Computed values

| Crystal | Case | Theory | Remark | Log10 of the reaction probability per collision from the gas (300 °C, if the layer doesn't block it) |
|---|---|---|---|---|
| the reaction CH3OH* → CH2OH* + H* on Ru(0001) precovered with 1.3 hfac per nm² | 1.59 nm² cell, hfac: hexafluoroacetylacetonate | harmonic transition-state theory on optB88-vdW//rev-vdW-DF2 | the same calculation in rev-vdW-DF2 missed its lab check on clean surfaces' barriers; any barrier to entering the layer is left out | -1.0 |
| the reaction Mo(CH2CHCH2)Cp(CO)2* → Mo(CH2CHCH2)(CO)2* + (Cp)* on Mo(321) precovered with 1.8 CH2CHCH2 per nm² | 1.67 nm² cell | harmonic transition-state theory on RPBE//rev-vdW-DF2 | the layer rearranges into a higher form than its reference, and a lower one may exist; the search may have missed a lower arrangement of the layer; may be too fast, as any rise to the separated fragments isn't counted | -0.8 |
| decomposition of surface-bound RhCl(PF3)2 to surface-bound Rh(PF3)2 and Cl on Rh(211) with 7.9 coadsorbed O atoms per nm² | supercell area of 1.78 nm² | harmonic transition-state theory on r²SCAN+rVV10//rev-vdW-DF2 | the same calculation in rev-vdW-DF2 missed its lab check on clean surfaces' barriers; the barrier may be far too high, as the path may not begin at the reactant's lowest pose; the saddle has no imaginary mode on a rigid slab; the layer rearranges into a higher form than its reference, and a lower one may exist; the slab's lower magnetic state isn't used; may be too fast, as any rise to the separated fragments isn't counted | 0.0 |
| splitting of surface-bound H2O2 into 2 surface-bound OH fragments on the (111) face of iridium already carrying 2.9 PF3 per square nanometer | supercell area of 1.03 nm² | harmonic transition-state theory on optB88-vdW//rev-vdW-DF2 | the same calculation in rev-vdW-DF2 missed its lab check on clean surfaces' barriers; any barrier to entering the layer is left out | 0.0 |